First-principles data

Task: estimate the DD-PBE0 result for zinc-blende GaN (uniaxial strain ∥ [111]: -3%).
Answer: calculated electronic band gap 2.98 eV
In the lab, unstrained GaN (cubic, F-43m) shows a band gap of 3.3 eV.

Q: What does r²SCAN give for LaPtTe in P-6m2?
A: The mean atomic volume is 25.5 Å^3/atom.

Task: estimate the r²SCAN result for Cd4 Hg3 S6 Se1 in R3m, No. 160 (at p = 1 GPa) (remark: without LO-TO splitting).
Answer: top zone-centre optical mode 298 1/cm

Q: What does GGA-PBEsol give for O4 Sr3 Zn1 in Cmmm, No. 65?
A: The mean atomic volume is 15.4 Å^3/atom.

Q: What does rVV10 give for S2 Ta1 in R-3m, No. 166?
A: The a is 3.404 Å, the cell length c is 18.25 Å, the mass per unit volume is 6.667 g/cc and the ⟨dNN⟩ is 2.498 Å.
In experiments on S2 Ta1 (2s, P63/mmc), the density is 6.93 g/cm³ (x-ray).

Q: What does AM05 give for Au2 Cr1 O2 in P-3m1, No. 164 (+0.5% (0001) biaxial strain) (remark: doubtful)?
A: The density of electronic states g(E) within roughly 0.2 eV on either side of the Fermi level is 0.488 states/eV per atom.

Task: estimate the r²SCAN result for Ba1 H1 Hg1 Sb1 in P4/nmm, No. 129.
Answer: lowest optical phonon frequency at Γ (imaginary shown as negative) 37.40 1/cm

Q: What does PET-OMat-S (machine-learned potential) give for Nb5 W1 in C2/m, No. 12?
A: The mean atomic volume is 17.9 Å^3/atom.

Q: What does GGA-PBEsol give for Ba1 Br5 Sb1 Sr3 in Imm2, No. 44?
A: The calculated lowest direct band-gap energy E_dir is 1.338 eV.

Q: What does HSEsol give for Ru6 V1 W1 in P-6m2, No. 187?
A: The density of electronic states g(E) within roughly 0.2 eV on either side of the Fermi level is 0.988 states/eV per atom.

Task: estimate the r2SCAN+D3(BJ) result for Br4 Se4 Ti1 Zr1 in C2, No. 5 (lattice fixed to that of ZrTiS4Br4).
Answer: ⟨dNN⟩ 2.495 Å and first-shell ⟨d⟩ at the Se site 2.300 Å

Task: estimate the DFT-LDA result for Cs1 Te4 Tl1 Y2 in P-6m2, No. 187.
Answer: elastic tensor component C13 26.12 GPa, elastic tensor component C33 69.09 GPa, elastic tensor component C44 25.69 GPa, Poisson's ratio (Voigt–Reuss–Hill average) 0.265, polycrystalline P-wave velocity 3.229 km s⁻¹ and isotropic aggregate VS 1.827 km s⁻¹

Q: What does PET-OMAD-S (machine-learned potential) give for Ge3 Si1 Ti1 W1 in C2, No. 5?
A: The mean atomic volume is 14.7 Å^3/atom.

Task: estimate the GGA-PBEsol result for Au2 Ge1 Sb1 in R3m, No. 160.
Answer: elastic tensor component C13 89.52 GPa, elastic tensor component C33 139.8 GPa, elastic tensor component C44 15.72 GPa, isotropically averaged Drude plasma energy 7.025 eV, intraband plasma energy for polarisation parallel to the basal plane 6.968 eV and c-axis Drude plasma frequency 7.137 eV

Task: estimate the r²SCAN result for Hf2 Ir6 Pt3 Zr1 in C2/m, No. 12 (-0.75% (001) biaxial strain).
Answer: lowest optical phonon frequency at Γ (imaginary shown as negative) 90.14 1/cm

Task: estimate the r²SCAN result for Na3AgBr3I in Pm-3m (remark: doubtful).
Answer: orientationally averaged effective hole mass (harmonic average) 0.759 mₑ

Task: estimate the HSE06+D3(BJ) result for Al1 H1 Se1 in P1, No. 1.
Answer: calculated lowest direct band-gap energy E_dir 3.764 eV

Task: estimate the HSE result for Ag1 Pd2 Zr1 in I4/mmm, No. 139.
Answer: density of electronic states g(E) within roughly 0.2 eV on either side of the Fermi level 0.332 states/eV per atom and average Fermi velocity 6.214 10⁵ m/s

Task: estimate the optB86b-vdW result for Ir1 Mo1 V2 in Fm-3m, No. 225.
Answer: ΔEf -0.35 eV/atom

Q: What does r2SCAN+rVV10 give for YCuMnGe2 in I-4m2 (-1.5% uniaxial strain along [110])?
A: The magnetic moment is 0.74 μB/atom.

Task: estimate the PET-OMat-S (machine-learned potential) result for Ru1 Si1 in F-43m, No. 216.
Answer: ΔE relative to the CsCl-type structure 921.7 meV per atom

Task: estimate the MACE-MPA-0+D3(BJ) (machine-learned potential) result for P2 Se1 Te2 in R-3m, No. 166.
Answer: K0 38 GPa

Task: estimate the DFT-LDA result for O4 Ta1 Y1 in I-4m2, No. 119.
Answer: static dielectric constant ε0 87.8

Q: What does HSE give for MgZnS2 in R3m?
A: The calculated lowest direct band-gap energy E_dir is 3.666 eV.